First-principles data

Within r²SCAN with HSE06 band edges, Zn on GaSb(001) (remark: this method failed a lab check: a barrier's change between two contacts on one III–V crystal; this method failed a lab check: a barrier's change between two nitrides or other such compounds on Si or Ge) is found to have an n-SBH of 0.43 eV and a p-SBH of 0.11 eV.
the interface between Bi and c-BN(110) was studied in r²SCAN with HSE06 band edges (remark: this method failed its lab check), where its n-SBH equals 2.11 eV and its p-SBH equals 3.67 eV.
the interface between RuB2 and 6H-SiC(000-1) was studied in r²SCAN with HSE06 band edges (remark: this method failed its lab check), where its n-SBH equals 0.99 eV and its p-SBH equals 1.92 eV.
Within DFT (r2SCAN), Ti on amorphous ZrO2 (remark: a learned potential made the glass; this method failed a lab check: effective work function on HfO₂) is found to have an EWF of 3.736 eV.
Within r²SCAN+rVV10 with HSE06 band edges, P-6m2 WC(10-10) on F-43m CdTe(100) (remark: this method failed a lab check: a barrier's change between two metals on one substrate) is found to have an n-SBH of 0.35 eV and a p-SBH of 0.94 eV.
Pnma IrSi(011) on Fdd2 Y3Ge5(010) was studied in r²SCAN+rVV10, where its work of separation equals 2.28 J/m2, its shortest interatomic distance across the interface equals 2.48 Å and its ΔΦ (IrSi relative to Y3Ge5) equals 1.19 eV.
the interface between VPt2 and c-BN(110) was studied in r²SCAN with HSE06 band edges (remark: this method failed its lab check), where its n-SBH equals 3.32 eV and its p-SBH equals 2.46 eV.
the junction between AlSb0.375As0.625 and Al0.3125Ga0.6875As0.8125Sb0.1875, (001) orientation, at the in-plane lattice constant of InP was studied in HSE06+SOC, where its conduction band offset of Al0.3125Ga0.6875As0.8125Sb0.1875 with respect to AlSb0.375As0.625 equals -0.219 eV, its valence band offset of AlSb0.375As0.625 with respect to Al0.3125Ga0.6875As0.8125Sb0.1875 equals -0.229 eV, its calculated Eg(AlAs0.625Sb0.375) equals 1.523 eV and its calculated Eg(Al0.3125Ga0.6875As0.8125Sb0.1875) equals 1.075 eV.
Within r²SCAN+rVV10, Pm-3m PrMg(100) on I-42m Ag2ZnSnS4(001) is found to have a shortest interatomic distance across the interface of 2.61 Å and an interface dipole (ID) of -2.14 eV.
InGaZnO4(11-20) (R3m) on top of MgGeO3(110) (C2/c) was studied in r²SCAN+rVV10, where its work of separation equals 1.11 J/m2, its shortest interatomic distance across the interface equals 1.90 Å and its interface dipole (ID) equals -0.18 eV.
Within r²SCAN+rVV10, MoB(001) (I41/amd) on top of PrCd(100) (Pm-3m) is found to have a work of separation of 2.97 J/m2, a shortest interatomic distance across the interface of 2.57 Å and a ΔΦ (MoB relative to PrCd) of 1.80 eV.
Within r²SCAN with HSE06 band edges, the interface between Au2Ga and Ge(110) (remark: this method failed its lab check) is found to have an n-SBH of 0.74 eV and a p-SBH of -0.09 eV.